Computed values

crystal, space group, method, energy separation between the two highest valence bands [eV]
K2 Mo1 O10 U2, P21/c, DFT-r2SCAN, 0.00